First-principles data

monoclinic Nb$_6$C$_5$(110) (C2/m, No. 12), 13.5 Å thick layer by DFT (PBEsol) -> E$_{vac}$ − E$_F$ 3.4 eV